Calculated properties

Calculations on a surface Ga atom (bonded to 5 O, and to O of the adsorbate; 1.8 Å below the adsorbate-free surface's top heavy atom) beside the adsorbed product of the step O-GaMe2* + O3 → O-GaMe(OOOMe)* (earlier: GaMe3 binds at O-H and loses Me as CH4) on hydroxylated β-Ga₂O₃(010) surface with 5.8 terminal and 5.8 bridging OH groups per nm² (adsorbed at a surface density of 0.73 × 10¹⁴ per cm²) with r2SCAN on r2SCAN+rVV10 geometries (remark: the product may have lower forms) yield an atoms-in-molecules (AIM) charge on Ga in the ground state of 2.00 e and a Bader charge of Ga with the core hole (hole charge included) of 2.40 e.
With HSE06 ΔSCF on r2SCAN+rVV10 geometries, we obtain for a C atom (bonded to N and 3 C; one of 2 alike) of intact adsorbed W(NtBu)2(NMe2)2 on bare MgO(100) (coverage 0.57 per nm²) (remark: not checked against measurements) a core-level C 1s binding-energy shift (relative to C bonded to N and 3 C in gaseous W(NtBu)2(NMe2)2) of -0.28 eV.
Calculations on As on Si's site next to Sc on Si's site in 4H-SiC [P63mc] (4H polytype, charge +1, spin 1/2, on the hexagonal site of Si and the quasi-cubic site of Si, about Cs symmetry, nucleus: Si with 4 C at 1.86 to 1.88 Å, 1.86 Å from the atom with the most spin, mean of 2 alike) with r2SCAN on HSE06 geometries yield a spin density integrated over the atom's Voronoi cell of -0.002 electrons.
With r2SCAN ΔSCF on r2SCAN+rVV10 geometries, we obtain for a surface Hf atom (bonded to 6 O, and to N of the adsorbate; 1.5 Å below the adsorbate-free surface's top heavy atom) beside intact adsorbed HNEt2 on hydroxylated m-HfO₂(1̄11) with terminal and bridging OH coverages of 2.3 and 2.3 nm⁻² (adsorbed at a surface density of 0.76 × 10¹⁴ per cm²) (remark: its lab check passed, but had no case like this; its calibration, in a metal, may not carry over; less sure for a transition metal in a compound) a Hf 4f7/2 BE (vs. E_vac of the adsorbate-free surface, one-point calibration to experiment) of 21.49 eV.